| Compound | Space group | Theory | Energy of mixing from NbReSe4 and NbWSe4 in the Pm structure [meV/atom] |
|---|---|---|---|
| Nb2ReWSe8 | Cm | r²SCAN+D3(BJ) | -4.312 |